We ran r2SCAN+D3(BJ) on C6H4Br2O2S [#7] ((001) plane strained biaxially by +2%) and found that its me* is 0.99 mₑ.

We ran r2SCAN+SOC on Hf2Ge [I4/mcm] (+1.6% biaxial strain in the (110) plane, other dimensions held) and found that its energy relative to the unstrained structure is 10.01 meV per atom and its average in-plane stress (tensile positive) is 5.040 GPa.